{"formula": "fluorinated monoclinic ZrO2(-111), with 18.0 F per nm²", "case": "reaction Zr(THF)* + THF(g) → Zr(THF)2* at a top Zr atom (originally bonded to 6 F; already out on the surface, 6.4 Å from its lattice site), in a rebuilt form of the surface, 1.33 nm² cell", "xc": "r2SCAN+rVV10", "remark": "not checked against measurements; includes a rearrangement of the surface; the last uptake includes an O atom's return to its site; the surface has many rebuilt forms, and lower ones may exist; the surface is metastable, as it has a lower form", "ligand uptake energy (negative = exothermic) [eV]": -1.73}